Simulation summary

MoS2, struck S lattice atom, 2H polytype, bonded to 3 Mo, 150-atom supercell at 0 K, r2SCAN+rVV10 lattice, recoil along [0.7 0.3 -1 0.48], 31° off a bond direction, passing 0.8 Å from the S atom 4.4 Å ahead, single trajectory at 51.4 eV recoil
functional: r2SCAN molecular dynamics
time to peak potential energy: 75.7 fs
distance between the recoiling atom and its original site at the time of maximum PE: 6.03 angstrom
minimum Mo–Mo distance reached in the cell: 2.15 angstrom
closest approach between any molybdenum atom and any sulfur atom in the cell: 1.52 angstrom
minimum S–S distance reached in the cell: 1.63 angstrom

HfO2, struck Hf lattice atom, baddeleyite-type P2_1/c (a < b < c, β = 99°), 7-fold coordinated by O, 192 atoms, T = 0 K, PKA direction ~3° from a bond line, aimed toward the bonded atom, 3° from the direction toward a bonded neighbour, 112° from c, passing 0.2 Å from the O atom 2.0 Å ahead, one run at E_PKA = 51.4 eV
functional: r2SCAN molecular dynamics
time to peak potential energy: 150.4 fs
distance between the recoiling atom and its original site at the time of maximum PE: 3.18 angstrom
minimum Hf–Hf distance reached in the cell: 2.32 angstrom
closest approach between any hafnium atom and any oxygen atom in the cell: 1.52 angstrom
minimum O–O distance reached in the cell: 1.58 angstrom